Calculated properties

an intermediate of the gas-phase ligand exchange Hf(CH3O)4 + SiH2Cl2 → Hf(CH3O)3Cl + SiH2ClOCH3, singlet, with both the old and the new bonds by ωB97X-D3(BJ) => ΔS(298 K, 1 bar) relative to separated reactants -179.5 J/(mol K), sum of Hirshfeld charges on the atoms of the first reactant 0.12 e
the reactant complex of the gas-phase ligand exchange VCl4 + SiH3N(CH3)2 → V(N(CH3)2)Cl3 + SiH3Cl, doublet by ωB97X-D3(BJ) => ΔS(298 K, 1 bar) relative to separated reactants -186.5 J/(mol K), sum of Hirshfeld charges on the atoms of the first reactant -0.16 e, sum of atomic spin populations over the first reactant 0.99
product complex of the vapor-phase ligand redistribution TiH3F + SiH4 → TiH4 + SiH3F, total electron spin 0 by ωB97X-D3(BJ) => ΔS(298 K, 1 bar) relative to separated reactants -141.1 J/(mol K), length of the extra titanium-silicon bond connecting the two reaction partners 2.45 angstrom, Mayer bond order of the extra titanium–silicon bond connecting the two reactant fragments 0.62, length of the extra titanium-hydrogen bond connecting the two reaction partners 1.95 angstrom, Mayer bond order of the extra titanium–hydrogen bond connecting the two reactant fragments 0.29, length of the extra hydrogen-silicon bond connecting the two reaction partners 1.73 angstrom
reactant complex of the gas-phase reaction Mo(CO)5 + Si(OH)3(Si(OH)3) → Mo(Si(OH)3)2(CO)5, singlet; second reactant: a molecular model of an oxygen vacancy, which is an Si-Si bond; surface modeled: silica by ωB97X-D3(BJ) => ΔS(298 K, 1 bar) relative to separated reactants -182.2 J/(mol K), length of the extra molybdenum-oxygen bond connecting the two reaction partners 2.32 angstrom, Mayer bond order of the extra molybdenum–oxygen bond connecting the two reactant fragments 0.18, sum of Hirshfeld charges on the atoms of the first reactant -0.13 e